Simulation summary

At the transition-state theory on optB88-vdW//r2SCAN+rVV10 level, the reaction MoO2(acac)2 → MoO(acac)2* + O* (MoO2(acac)2 = bis(acetylacetonato)dioxomolybdenum) at a full inhibitor layer of acetic acid (bound by AcOH → C2H3O2* + ½ H2; 7.4 per nm²) on W(110) (clean surface) (1.48 nm² cell, gas at 10 Pa) (remark: not checked against measurements; from a constrained structure, not a true saddle; the final products' energy is unknown; the inhibitors move aside, over an unknown barrier; with estimated vibrations) shows a log10 of the net rate per site in s⁻¹ at 150 °C, ignoring competing reactions of -49.8, a log10 of the net rate per site in s⁻¹ at 250 °C, ignoring competing reactions of -41.4 and a log10 of the net rate per site in s⁻¹ at 350 °C, ignoring competing reactions of -35.6.

According to transition-state theory on r2SCAN+rVV10, the reaction N-H* + MoOCl4 → N-MoOCl3* + HCl on α-cristobalite SiO2(101) with 4.9 NH2 per nm² (1.63 nm² cell, gas at 10 Pa) (remark: this method missed its lab check on sticking probabilities; the adsorbed by-product has given its proton to another atom; the slab has a lower form; the surface is metastable, as it has a lower form) has a log10 of the net rate per site in s⁻¹ at 150 °C, ignoring competing reactions of 3.2, a log10 of the net rate per site in s⁻¹ at 250 °C, ignoring competing reactions of 2.7, a log10 of the net rate per site in s⁻¹ at 350 °C, ignoring competing reactions of 2.1 and a log10 of the net rate per site in s⁻¹ at 450 °C, ignoring competing reactions of 1.6.

According to transition-state theory on rev-vdW-DF2//r2SCAN+rVV10, the reaction O-H* + Mo(NtBu)2(NMe2)2 → O-Mo(NtBu)2(NMe2)* + HNMe2 (Mo(NtBu)2(NMe2)2 = bis(tert-butylimido)bis(dimethylamido)molybdenum) on a-HfO₂ with a surface OH coverage of 6.7 per nm² (2.39 nm² cell, gas at 10 Pa) (remark: this method missed its lab check on sticking probabilities; one patch of a glass that a learned potential made) has a log10 of the net rate per site in s⁻¹ at 150 °C, ignoring competing reactions of 4.1, a log10 of the net rate per site in s⁻¹ at 250 °C, ignoring competing reactions of 3.4, a log10 of the net rate per site in s⁻¹ at 350 °C, ignoring competing reactions of 2.0 and a log10 of the net rate per site in s⁻¹ at 450 °C, ignoring competing reactions of 0.9.

At the transition-state theory on r2SCAN+rVV10 level, the reaction [C6H12BO2]* + Ru(tmm)(CO)3 → [C6H12BO2]Ru(tmm)(CO)2* + CO (Ru(tmm)(CO)3 = tricarbonyl(trimethylenemethane)ruthenium) at a full inhibitor layer of pinacolborane (bound by HBpin + H* → BC6H12O2* + H2; 1.7 per nm²), less one molecule per cell, on NH₂/NH-terminated amorphous Si₃N₄ (4.3 NH₂/nm², 4.3 NH/nm²) (1.16 nm² cell, gas at 10 Pa) (remark: not checked against measurements; its edge-sharing tetrahedra may be unusually reactive; one patch of a glass that a learned potential made; the slab has a lower form; with estimated vibrations) shows a log10 of the net rate per site in s⁻¹ at 150 °C, ignoring competing reactions of -15.9, a log10 of the net rate per site in s⁻¹ at 250 °C, ignoring competing reactions of -12.9 and a log10 of the net rate per site in s⁻¹ at 350 °C, ignoring competing reactions of -10.8.

According to transition-state theory on rev-vdW-DF2//r2SCAN+rVV10, the reaction Ru(tmm)(CO)3 → Ru(tmm)(CO)3* (between the inhibitors; Ru(tmm)(CO)3 = tricarbonyl(trimethylenemethane)ruthenium) at a full inhibitor layer of (3-aminopropyl)triethoxysilane (bound by APTES → SiC9H22NO3* + ½ H2; 1.3 per nm²) on bare Ru(0001) (1.57 nm² cell, gas at 10 Pa) (remark: not checked against measurements; from a constrained structure, not a true saddle; the top may be a constrained point on the way into the layer; with estimated vibrations) has a log10 of the net rate per site in s⁻¹ at 150 °C, ignoring competing reactions of -2.9, a log10 of the net rate per site in s⁻¹ at 250 °C, ignoring competing reactions of -2.6 and a log10 of the net rate per site in s⁻¹ at 350 °C, ignoring competing reactions of -2.4.

At the transition-state theory on r2SCAN+rVV10 level, the reaction RuO4 → RuO3* + O* at a full inhibitor layer of 1-octanethiol (bound by OctSH → C8H17S* + ½ H2; 6.1 per nm²) on bare Cu(111) (1.48 nm² cell, gas at 10 Pa) (remark: not checked against measurements; from a constrained structure, not a true saddle; the top may be a constrained point on the way into the layer; with estimated vibrations) shows a log10 of the net rate per site in s⁻¹ at 150 °C, ignoring competing reactions of -15.8, a log10 of the net rate per site in s⁻¹ at 250 °C, ignoring competing reactions of -12.6 and a log10 of the net rate per site in s⁻¹ at 350 °C, ignoring competing reactions of -10.5.

At the transition-state theory on optB88-vdW//r2SCAN+rVV10 level, the reaction SnCl4 → SnCl3* + Cl* (opening one of the surface's Si-Si bonds) on Si(100)-(2×1):Cl with one Cl per dimer atom (1.18 nm² cell, gas at 10 Pa) (remark: r2SCAN+rVV10 missed its lab check on sticking probabilities; an approximate top, which may be no true saddle; its electronic state is in doubt; the product can fall back, so it assumes a further step that takes 1 s; with estimated vibrations) shows a log10 of the net rate per site in s⁻¹ at 150 °C, ignoring competing reactions of -24.4, a log10 of the net rate per site in s⁻¹ at 250 °C, ignoring competing reactions of -22.2, a log10 of the net rate per site in s⁻¹ at 350 °C, ignoring competing reactions of -20.6 and a log10 of the net rate per site in s⁻¹ at 450 °C, ignoring competing reactions of -19.5.

At the transition-state theory on r2SCAN+rVV10 level, the reaction [C4H9S]* + MoO2Cl2 → Cl* + [C4H9S]MoO2Cl at a full inhibitor layer of butanethiol (bound by BuSH → C4H9S* + ½ H2; 5.6 per nm²) on TiN(100) (clean surface) (1.78 nm² cell, gas at 10 Pa) (remark: not checked against measurements; from a constrained structure, not a true saddle; other bonds change too; the reference layer relaxed to a lower form; the top may be a constrained point on the way into the layer; with estimated vibrations) shows a log10 of the net rate per site in s⁻¹ at 250 °C, ignoring competing reactions of -12.5, a log10 of the net rate per site in s⁻¹ at 400 °C, ignoring competing reactions of -9.8 and a log10 of the net rate per site in s⁻¹ at 550 °C, ignoring competing reactions of -8.0.